First-principles data

Task: estimate the binary-encounter-Bethe (BEB) theory on G0W0 levels//ωB97X-D3(BJ) result for gaseous Mo(MeCp) (name: (methylcyclopentadienyl)molybdenum) (remark: not checked against measurements).
Answer: total ionization cross section at an incident electron energy of 50 eV 22.5 Å², total ionization cross section at an incident electron energy of 70 eV 23.1 Å², total ionization cross section at an incident electron energy of 100 eV 22.0 Å², total ionization cross section at an incident electron energy of 200 eV 17.1 Å², total ionization cross section at an incident electron energy of 500 eV 9.86 Å² and total ionization cross section at an incident electron energy of 1000 eV 5.94 Å²

Task: estimate the hybrid DFT (HSE06) result for beryllium at the aluminum position next to yttrium at the aluminum position in wurtzite aluminum nitride (charge 0, spin 1/2, about C1 symmetry, nucleus: Be with 4 N at 1.79 to 1.83 Å, part of the defect, 1.83 Å from the atom with the most spin).
Answer: ⁹Be hyperfine tensor principal value of least absolute size 3.09 MHz, principal hyperfine value of Be-9, middle in magnitude 4.92 MHz and ⁹Be hyperfine eigenvalue with the largest magnitude 6.24 MHz

Task: estimate the LAK ΔSCF on r2SCAN geometries result for a Ga atom (neighbours O at 1.87, 1.96, 1.97, 1.98 and 2.05 Å; nearest metal In at 3.04 Å; 3.98 Å from the defect) at an O vacancy (charge +2; the missing O was bonded to 4 In; nearest metals In at 2.0 Å, In at 2.3 Å, In at 2.3 Å, In at 2.4 Å and Ga at 3.8 Å) in In-Ga-Zn oxide (amorphous, 2:3:1 metal atomic ratio) (remark: not checked against measurements; a learned potential made the glass; includes a lasting rearrangement of the glass; without the cell's charged background, about 0.2 eV higher per unit of positive charge).
Answer: Ga 2p XPS binding energy shift vs. the mean over Ga atoms in the defect-free film 0.41 eV

Task: estimate the DFT (r2SCAN) result for an O vacancy with added N near the interface of monoclinic HfO2(001) on amorphous SiO2 (5.9 Å into the monoclinic HfO2 from interface 1) (remark: one site in one model; not checked against measurements).
Answer: passivation reaction energy (negative if exothermic) exchanging atoms with N2 molecules (Fermi level at mid-gap of monoclinic HfO2) -0.77 eV and passivation reaction energy (negative if exothermic) from NH3, releasing 3/2 H2 (Fermi level at mid-gap of monoclinic HfO2) 0.22 eV

Task: estimate the r2SCAN+rVV10 result for an F atom (in F3Si; bonded to Si, and to Si of the surface) of reacted SiF4 (split into F3Si (on N and Si) and F (on Si)) on bare β-Si3N4(0001) (coverage 0.67 per nm²) (remark: the surface is metastable, as it has a lower form; other products may be lower).
Answer: fluorine–silicon bond length 1.68 Å, fluorine–silicon bond distance to the surface 1.84 Å and height relative to the topmost heavy atom of the surface before adsorption 1.1 Å

Q: What does HSE06 (relaxed in HSE06) give for O_i defect in amorphous Ga-Zn oxide, cation ratio Ga:Zn = 1:2 (site that relaxes to a peroxide ion in charge state 0, with one O bonded to two Ga at 1.94 and 1.94 Å and the second O to two Zn at 2.05 and 2.06 Å) (remark: a learned potential made the glass; not checked against measurements, and a related check on crystals missed; the RPA puts such levels lower in energy; one site in one model; a lower form exists; includes a lasting rearrangement of the glass)?
A: The transition level ε(0/−2) measured down from the CBM is 1.57 eV.

Q: What does hybrid DFT (HSE06) give for O_i near the a-HfO2/a-Al2O3 interface (inside the amorphous HfO2 film, 3.1 Å off interface 1, +2 state bonded to 2 hafnium and 1 oxygen, -2 state bonded to 3 hafnium) (remark: one site in one model; a metastable level; includes a wider rearrangement of the stack; the defect moves or rebonds away from this site; not converged with the cell's size; this method missed its lab check; includes rebonding)?
A: The optical (vertical) transition level ε_opt(-1→-2) with respect to the valence band maximum of amorphous HfO2 is 3.21 eV, the Franck-Condon shift in the final state of the -1 → -2 charge transition is 2.09 eV and the ΔQ (-1/-2) is 35.2 amu^½ Å.

Task: estimate the r2SCAN on HSE06 geometries result for lanthanum at the hafnium position next to magnesium at the hafnium position in o-hafnium oxide (Pca21, orthorhombic) (charge 0, spin 1/2, about C1 symmetry, nucleus: Hf with 7 O at 2.05 to 2.22 Å, 2.17 Å from the atom with the most spin) (remark: the electron may be partly the host's own; the isotropic part lacks core polarization).
Answer: Hf-177 isotropic HFCC -16.1 MHz and ¹⁷⁷Hf anisotropic hyperfine parameter b (A∥ = a + 2b) 0.59 MHz

Task: estimate the PBEsol ΔSCF on r2SCAN+rVV10 geometries result for a Si atom (in C3H9Si; bonded to 3 C, and to O of the surface) of reacted SiMe3Cl (split into C3H9Si (on O) and Cl (on Sn)) on bare rutile SnO2(110) (coverage 0.78 per nm²) (remark: not checked against measurements; other products may be lower).
Answer: Si 2p3/2 binding energy minus that of Si bonded to 3 C and one Cl in Si(CH3)3Cl gas -0.39 eV

Q: What does LAK on r2SCAN geometries give for an In atom (bonded to 5 O; to 6 O without the defect; 3.99 Å from the defect) at an O vacancy (charge +2; the missing O was bonded to 4 In; nearest metals In at 2.3 Å, In at 2.5 Å, In at 2.5 Å, In at 3.1 Å and In at 3.6 Å) in In-Ga-Zn oxide (amorphous, 10:1:1 metal atomic ratio) (remark: such values missed their lab check, which had only other elements; a learned potential made the glass)?
A: The C_Q(¹¹⁵In) is 308 MHz.

Task: estimate the harmonic transition-state theory on RPBE//rev-vdW-DF2 result for the reaction CH3CH(CH3)OH* → CH3CH(CH2)OH* + H* on Ru(0001) precovered with 5.9 CH3 per nm² (1.02 nm² cell) (remark: may be too fast, as any rise to the separated fragments isn't counted; the reactant is unbound in this method, so this means little).
Answer: lg(k_fwd/s⁻¹) at 200 °C 0.8, lg(k_fwd/s⁻¹) at 300 °C 2.7 and lg(k_fwd/s⁻¹) at 400 °C 4.1

Q: What does HSE06 ΔSCF on r2SCAN+rVV10 geometries give for a surface O atom (bonded to H and Si, and to Si of the adsorbate; 3.3 Å below the adsorbate-free surface's top heavy atom) beside intact adsorbed SiCl2 on low-cristobalite SiO2 (101) facet carrying trimethylsilyloxy groups at 2.4/nm² and OH at 2.4/nm² (areal coverage of 0.61 per square nanometer) (remark: its lab check passed, but had no case like this; one of several forms of this termination; at best metastable, as a reacted form is lower)?
A: The O 1s binding energy (referenced to the vacuum level of the adsorbate-free surface, calibrated to one measured line) is 538.90 eV and the O 1s CLS relative to the substrate component is 1.67 eV.

Task: estimate the r2SCAN on r2SCAN+rVV10 geometries result for an N atom (in NO; bonded to O, and to 2 Si of the surface) of reacted NO (inserted into a surface Si-Si bond) on H–Si(100)(2×1) with one Si–H bond per dimer atom (areal coverage of 0.85 per square nanometer) (remark: other products may be lower; less sure, as electrons probably drifted into a level that the hole pulls down).
Answer: N Bader charge (core-hole state, incl. hole charge) -1.01 e, spin moment on the nitrogen atom in the core-hole final state 0.10 μB and Bader electrons gained by the adsorbate upon core-hole creation (overestimates the charge transfer) 0.67

Q: What does DFT (PBEsol) give for La/N co-doped BaTiO3 perovskite (1 La replacing Ba and 1 N replacing O per 8 f.u.) (most stable arrangement identified, unstressed, Cm (No. 8), pseudo-cubic frame a ≤ b ≤ c, mechanically clamped monodomain at 0 K) (remark: the same calculation in r2SCAN+rVV10 missed its lab check; seems to include a switch that may be irreversible; the cell is polar, so this may be a frozen ferroelectric's response)?
A: The relative permittivity ε_r in the b direction from the D–E chord between ±1 MV/cm is 242, the P_ind along b (E = 1 MV/cm, stiffer sense) is 7.68 μC/cm2, the stored energy density ∫E dP from 0 to 1 MV/cm along b, on the stiffer side of the P–E curve is 3.46 J/cm³, the P(1 MV/cm) − P(0) along the softer sense of b is 35.06 μC/cm2 and the ESD at 1 MV/cm along b (softer bias polarity) is 9.55 J/cm³.

Q: What does DFT (PBEsol) give for antipolar orthorhombic (Pbca) ZrO2 doped with 12.5 cat.% Ga, charge-compensated by oxygen vacancies on 3.12% of the O sites (epitaxially strained to the (111) plane of the polar phase at -2% biaxial strain, in its own lowest-energy orientation, single Zr28Ga4O62 SQS) (remark: not checked against measurements)?
A: The shortest pseudocubic lattice parameter is 4.990 Å, the intermediate pseudo-cubic cell parameter is 5.039 Å and the length of the longest pseudocubic cell edge is 5.190 Å.

Task: estimate the DFT (r2SCAN) result for DB_Si (Ge2O back-bond configuration) near the Si0.75Ge0.25(001)/SiO2/HfO2 interface (Si0.75Ge0.25 at the in-plane lattice constant of Si) (0.4 Å into the Si0.75Ge0.25 from interface 4, the lower (001) face of Si0.75Ge0.25 against SiO2, total charge 0, reaction: Si• + HF → Si-F + H) (remark: one path at one site in one model; the released atom ends up bonded, not free; an end point may not be fully relaxed; not checked against measurements).
Answer: E_FS relative to neutral DB + HF(g) -2.01 eV